Computed values

RaGd2O4 in Pnma by r2SCAN meta-GGA => density 8.60 g/cm^3, decomposition energy ΔE_d (compound minus competing phases) -6 meV atom⁻¹, atomization energy per atom 6.39 eV/atom
K1 Te6 Zr2 in Immm, no. 71 by r2SCAN+rVV10 => density 5.84 g/cm^3, decomposition energy ΔE_d (compound minus competing phases) -3 meV atom⁻¹, atomization energy per atom 4.06 eV/atom, D(E_F) 0.14 per eV per atom
Ga2 Mg1 N4 Si1 in Pmn2₁, no. 31 by r2SCAN meta-GGA => density 4.69 g/cm^3, decomposition energy ΔE_d (compound minus competing phases) 6 meV atom⁻¹, atomization energy per atom 4.91 eV/atom
Ti₂SnC MAX phase by r2SCAN meta-GGA => density 6.31 g/cm^3, decomposition energy ΔE_d (compound minus competing phases) -40 meV atom⁻¹, atomization energy per atom 5.84 eV/atom, D(E_F) 0.43 per eV per atom [experiment: density 6.36 g/cm³]
As4 K2 Zn5 in Cmcm, no. 63 by r2SCAN+rVV10 => density 5.04 g/cm^3, decomposition energy ΔE_d (compound minus competing phases) -3 meV atom⁻¹, atomization energy per atom 2.49 eV/atom
N1 V8 in P4₂/mnm, no. 136 by r2SCAN+rVV10 => density 6.33 g/cm^3, decomposition energy ΔE_d (compound minus competing phases) -12 meV atom⁻¹, atomization energy per atom 5.32 eV/atom, D(E_F) 0.94 per eV per atom
Al6 Fe1 Si2 in P6̄2m, no. 189 by r2SCAN meta-GGA => density 3.33 g/cm^3, decomposition energy ΔE_d (compound minus competing phases) 94 meV atom⁻¹, atomization energy per atom 3.97 eV/atom, D(E_F) 0.19 per eV per atom
Lu2 Mn1 O6 Zr1 in P2₁/c, no. 14 by r2SCAN+U => density 7.91 g/cm^3, decomposition energy ΔE_d (compound minus competing phases) 74 meV atom⁻¹